Simulation summary

alpha-quartz SiO2 (space group P3_221, trigonal), (F_O–V_O) defect complex, net spin 1 μB at charge 0 and 0 μB at charge -1, in a metastable form at charge -1 by r2SCAN meta-GGA (remark: such energies were too low in their lab check) → vertical photoionization energy (electron release from charge -1) 2.66 eV, vertical emission energy if radiative (hole capture at charge -1) 3.95 eV
Ir (space group Fm-3m), Bi on Ir's site at the 1/2⟨110⟩ 60° dislocation, Burgers vector 1/2⟨110⟩, line along ⟨110⟩, glide plane (111), one defect per 8.1 Å of line by DFT (PBEsol) → distance of its best site from the core's centre 3.5 Å
SiH3Cl* dissociation to SiH2Cl* + H* on the (111) face of Si-terminated NiSi2 carrying 1.7 PF3 per nm², 1.15 nm² cell by optB88-vdW//rev-vdW-DF2 (remark: the same calculation in rev-vdW-DF2 missed its lab check on clean surfaces' barriers) → activation barrier from the adsorbed reactant 0.75 eV, energy of the transition state relative to the gas-phase reactant 0.33 eV, energy of the transition state less that on the clean surface, both relative to the gas 0.12 eV
Ru(PhEt) adsorbed on Ru(10-15) precovered with 13.3 O per nm², 1.35 nm² cell, PhEt: ethylbenzene by RPBE//rev-vdW-DF2 (remark: the same calculation in rev-vdW-DF2 missed its lab check on clean surfaces; an adsorbate's ring lies on the surface, and has nearly left its metal; the search may have missed a lower arrangement of the layer; it binds differently on the clean surface) → change in adsorption energy from the clean surface (positive if weaker) 1.27 eV
tetragonal titanium nitride Ti2N (space group P4_2/mnm, tetragonal), Ca_Ti, rich limits set by the pure elements or spontaneous vacancies, ignoring other compounds by optB86b-vdW on r²SCAN geometries (remark: not checked against measurements) → solution energy (Ti-rich, Ca from bulk Ca) 2.85 eV, solution energy (N-rich, Ca from bulk Ca) 0.67 eV
alpha-AlF3 (01-12), 6-fold coordinated site, ligand transfer F* + Al(C2H5)3 → C2H5* + AlF(C2H5)2, which hands C2H5 to a top Al atom (originally bonded to 6 F), 1.92 nm² cell by ωB97M-V//r²SCAN+rVV10 (remark: not checked against measurements; the product has a lower form) → reaction energy (from the separated reactants to the separated products) 0.86 eV, desorption energy of the gaseous product 2.36 eV
ordered Hf0.5Zr0.5O2 (space group Pc, monoclinic), (Ga_Hf–N_O) defect complex, polar orthorhombic phase, Hf and Zr in alternate (001) planes, charge +1, spin 1/2, on the O site with 2 Hf and 1 Zr at a mean 2.11 Å, about C1 symmetry, nucleus: O with 2 Zr at 2.03 to 2.16 Å and 1 Hf at 2.10 Å, 2.61 Å from the atom with the most spin by HSE06 hybrid DFT → principal ¹⁷O hyperfine value (smallest in size) -3.83 MHz, principal ¹⁷O hyperfine value (middle in size) -4.13 MHz, principal ¹⁷O hyperfine value (largest in size) -19.5 MHz, core-polarization part of the isotropic ¹⁷O hyperfine coupling 4.10 MHz
amorphous In-Ga-Zn oxide (In:Ga:Zn = 2:1:2), O atom (bonded to 2 In and 1 Ga; 3.53 Å from the defect) at an O vacancy (charge +2; the missing O was bonded to 1 In and 3 Zn; nearest metals Zn at 1.9 Å, Zn at 2.4 Å, Zn at 2.4 Å, In at 2.6 Å and Zn at 3.1 Å) by HSE06 on r²SCAN geometries (remark: such values missed their lab check; a learned potential made the glass) → quadrupole coupling C_Q of ¹⁷O 5.51 MHz
CaF2(111), reaction Ca(CO)2* + 2 F* → Ca vacancy + CaF2(CO)2(g) at a top Ca atom (originally bonded to 7 F), 1.52 nm² cell by ωB97M-V//r²SCAN+rVV10 (remark: not checked against measurements; a state may be metastable) → desorption energy of the etch product 3.35 eV
single Au adatom at a densely packed step edge of Ag(100) by r²SCAN+rVV10 → energy at the step's foot relative to the terrace -0.293 eV
cubic GaP, Pd_Ga, net spin 3 μB at charge 0 and 2 μB at charge -1 by HISS (remark: the spin is unsure; such values missed their lab check) → relaxation energy (charge 0, from the geometry of charge -1) 0.22 eV, Huang Rhys factor (charge 0, from the geometry of charge -1) 13, effective phonon energy (charge 0, along the 0/-1 configuration coordinate) 16 meV, relaxation energy (charge -1, from the geometry of charge 0) 0.20 eV, Huang Rhys factor (charge -1, from the geometry of charge 0) 12, effective phonon energy (charge -1, along the 0/-1 configuration coordinate) 16 meV
cleavage of AlH3I* into AlH2I* + H* on a D0₂₃ ZrAl3(110) slab terminated by Al by RPBE//rev-vdW-DF2 → activation barrier from the adsorbed reactant 0.07 eV
Ga-site vacancy close to the Al2O3/In0.5Ga0.5As(110) interface, 1.0 Å into the In0.5Ga0.5As from interface 1, the upper (110) face of In0.5Ga0.5As against Al2O3, at a site bonded to 3 As + 1 O by r2SCAN meta-GGA (remark: one site in one model; one charge is only metastable; the defect moves or rebonds away from this site; includes a wider rearrangement of the stack; not converged with the cell's size; the same calculation in HSE06 missed its lab check) → transition level above valence band of In0.5Ga0.5As (+3/+2) -0.36 eV, transition level above valence band of In0.5Ga0.5As (+3/+1) -0.48 eV, transition level above valence band of In0.5Ga0.5As (+2/+1) -0.59 eV, transition level above valence band of In0.5Ga0.5As (+1/0) 0.33 eV
aqueous conversion of [Ag(C2H8N2)(OH)] (T-shaped, singlet, ligand bound by 2 amine N) to [Ag(C2H8N2)(OH)] (linear, singlet, ligand bound by 1 amine N), ligand, in any protonation state: ethylenediamine by ωB97M-V/SMD//B3LYP-D4 with 12 explicit outer waters and a learned potential's vibrations (remark: not checked against measurements; unsure by about 10 kJ/mol) → standard Gibbs energy change at 25 °C 2.0 kJ/mol
an O vacancy in amorphous In-Zn oxide (In:Zn = 2:1), mean over sites by HISS (remark: a learned potential made the glass; not checked against measurements; only 7 of 32 sites gave a value; in r2SCAN it would probably ionise first at most sites; a larger cell would probably lower r2SCAN's barrier at most sites) → lowest single-hop barrier (charge 0, the vacancy moves) 1.66 eV
reaction TiCpCl3* → Ti(cyclo[CCHCHCHCH])Cl3* + H* on Al-terminated γ-TiAl(110) precovered with 7.3 Cl per nm², 1.37 nm² cell by rev-vdW-DF2 (remark: this method missed its lab check on clean surfaces' barriers; the surface itself rearranges; counts from the reactant's rearranged layer; the top may be too high, as its layer is in a higher form than the reactant's; the search may have missed a lower arrangement of the layer; may include a further rebuilding of the surface; the layer is metastable; any barrier to entering the layer is left out) → energy of the transition state relative to the gas-phase reactant 0.21 eV